formula; symmetry; case; method; result
BaSiF6; R-3m; start: r²SCAN; G0W0 from r2SCAN; "minimum direct G0W0 band gap (r2SCAN starting point) 12.76 eV; difference between the direct and fundamental band gaps (G0W0 from r2SCAN) 0.00 eV"
Cs2AgAlC6; Cm; -; DFT (r2SCAN); magnetization M 0.00 Bohr magnetons per atom
Cu3PSe3S; Pmn21, orthorhombic; -; r2SCAN+D3; ΔEf -0.23 eV/atom
cubic rubidium calcium trichloride; -; -; DFT (r2SCAN); calculated bandgap 5.74 eV